Simulation summary

HSE gives V_C near the interface of 4H-SiC with SiO2 on both polar c-plane faces (0.6 Å into the 4H-SiC from interface 2, the C face, (000-1), of 4H-SiC against SiO2, at a site bonded to 4 Si) (remark: one site in one model; the defect moves or rebonds away from this site; this method missed its lab check) an effective correlation energy U_eff at charge state +1 of 0.50 eV and an effective correlation energy U_eff at charge state 0 of 1.04 eV.